Calculated properties

r2SCAN+D3(BJ) run on Ga8Te4Se3S (space group P1), I substituting for Se (site 2 of 3), 1 in 6 finished: theoretical maximum gap around the Fermi energy = 0.440 eV, theoretical energy gap between occupied and unoccupied states = 0.000 eV
HSE06+D3(BJ) run on Zn4Se3Te (space group No. 25), H_i^0, 32-site supercell finished: theoretical maximum gap around the Fermi energy = 2.086 eV, theoretical energy gap between occupied and unoccupied states = 0.000 eV